[r2SCAN] ordered K0.5Na1.5HOCl (#6): formation energy = -1.69 eV per atom
[r2SCAN] Ga2PtRuTi2 (#187): formation energy = -0.72 eV per atom
[optB88-vdW] KScSe2 (#160) (remark: doubtful: it includes the strain energy of another functional's geometry): formation energy = -1.70 eV per atom
[r2SCAN] NbPdRu (#194): formation energy = -0.20 eV per atom
[PBEsol] TaNi6Cu (P-6m2): formation energy = -0.15 eV per atom
[r2SCAN] InPPt5 (#123): formation energy = -0.51 eV per atom
[TPSS] ordered Mg0.5Cd0.5PbP2 (#82) (remark: doubtful: it includes the strain energy of another functional's geometry): formation energy = 0.01 eV per atom
[HSE06] K4NiP2S8 (P-1): formation energy = -0.97 eV per atom